Calculated properties

compound & symmetry & functional & remark & alloy formation enthalpy from the P42/nmc parent compounds ZrO₂ and HfO₂ [meV per atom] \\
\hline
ordered Hf₀.₂₅Zr₀.₇₅O₂ & I-42m, #121 & SevenNet-0 (machine-learned potential) & - & -0.433 \\
HfZrO4 & I41/a & hybrid DFT (HSE06) & doubtful: it includes the strain energy of another functional's geometry & 0.736 \\